DFT results

| Crystal | Theory | Remark | Result |
|---|---|---|---|
| amorphous Hf89Al11 oxynitride with 43% N | r²SCAN+rVV10 | a learned potential made the glass; this method failed its lab check; its conductivities tend to be low | thermal conductivity (Allen-Feldman, 100 K) 0.390 W/(m K); thermal conductivity (Allen-Feldman, 150 K) 0.530 W/(m K); thermal conductivity (Allen-Feldman, 200 K) 0.641 W/(m K); thermal conductivity (Allen-Feldman, 250 K) 0.726 W/(m K); thermal conductivity (Allen-Feldman, 400 K) 0.868 W/(m K); thermal conductivity (Allen-Feldman, 500 K) 0.914 W/(m K) |
| glassy Ge<sub>15</sub>Sb<sub>17</sub>Te<sub>47</sub>S<sub>21</sub> | r2SCAN | a learned potential made the glass | static dielectric constant 21.918 |
| glassy (ZnO)<sub>0.55</sub>(SnO<sub>2</sub>)<sub>0.45</sub> | r²SCAN+rVV10 | a learned potential made the glass | electronic contribution to the dielectric constant 4.29; static dielectric constant 15.4 |
| amorphous C53H19Si19O9 at 2.348 g/cm³ | r²SCAN+rVV10 | a learned potential made the glass; this method failed its lab check; its conductivities tend to be low | thermal conductivity (Allen-Feldman, 100 K) 0.394 W/(m K); thermal conductivity (Allen-Feldman, 150 K) 0.609 W/(m K); thermal conductivity (Allen-Feldman, 200 K) 0.776 W/(m K); thermal conductivity (Allen-Feldman, 250 K) 0.904 W/(m K); thermal conductivity (Allen-Feldman, 400 K) 1.13 W/(m K); thermal conductivity (Allen-Feldman, 500 K) 1.22 W/(m K) |
| glassy Si<sub>68</sub>N<sub>24</sub>O<sub>8</sub> (density 2.502 g/cm³) | r²SCAN+rVV10 | a learned potential made the glass; this method failed its lab check; its conductivities tend to be low | Allen-Feldman thermal conductivity at 300 K 0.804 W/(m K); heat diffusivity at 300 K 0.443 mm²/s |
| glassy Ge<sub>14</sub>Se<sub>86</sub> | r²SCAN+rVV10 | a learned potential made the glass; this method failed its lab check; its conductivities tend to be low | Allen-Feldman thermal conductivity at 300 K 0.128 W/(m K); heat diffusivity at 300 K 0.101 mm²/s |
| glassy Si<sub>34</sub>C<sub>20</sub>N<sub>28</sub>H<sub>18</sub> (at.%, density 2.262 g/cm³) | r²SCAN with HSE06's shift | a learned potential made the glass; this method failed a lab check: refractive index | n(633 nm) 2.046 |
| amorphous Si76N24 at 2.615 g/cm³ | r²SCAN+rVV10 | a learned potential made the glass; this method failed its lab check; its conductivities tend to be low | thermal conductivity (Allen-Feldman, 600 K) 0.912 W/(m K) |
| glassy (HfO<sub>2</sub>)<sub>0.659</sub>(Ta<sub>2</sub>O<sub>5</sub>)<sub>0.118</sub>(SiO<sub>2</sub>)<sub>0.165</sub>(La<sub>2</sub>O<sub>3</sub>)<sub>0.059</sub> | r²SCAN+rVV10 | a learned potential made the glass | mass density (ρ) 7.765 g/cm^3; Young modulus 111.507 GPa; cation coordination number (mean) 5.980; average bond length 2.089 angstrom; formation energy E<sub>f</sub> -3.477 eV per atom |
| amorphous Si16Se73Te11 | r²SCAN+rVV10 | a learned potential made the glass; this method failed its lab check; its conductivities tend to be low | Allen-Feldman thermal conductivity at 300 K 0.130 W/(m K); heat diffusivity at 300 K 0.105 mm²/s |
| melt-quenched amorphous Cu<sub>44</sub>Zr<sub>29</sub>Ni<sub>16</sub>B<sub>11</sub> | r2SCAN | a learned potential made the glass; this method failed its lab check | thermal conductivity at 100 K 1.88 W/(m K); thermal conductivity at 150 K 2.65 W/(m K); thermal conductivity at 200 K 3.37 W/(m K); thermal conductivity at 250 K 4.08 W/(m K); thermal conductivity at 400 K 6.18 W/(m K); thermal conductivity at 500 K 7.58 W/(m K) |
| non-crystalline SiO₂–La₂O₃–TiO₂–ZrO₂ (71.4 mol% SiO₂, 9.9 mol% La₂O₃, 12.1 mol% TiO₂, 6.6 mol% ZrO₂) | r²SCAN+rVV10 | a learned potential made the glass | mass density (ρ) 3.39 g/cm^3 |